β-Si3N4(10-10) with 4.5 NH2 and 4.5 NH per nm², band of the N-H stretch of NH bonded to two Si (2 modes per cell) at the reacting site after the step N-H* + Hf(NMe2)4 → N-Hf(NMe2)3* + HNMe2, 1.3 nm² cell by rev-vdW-DF2 (remark: not checked against measurements; the product may have lower forms) -> absolute IR intensity A per cell (E-field perpendicular to the surface) 36 km/mol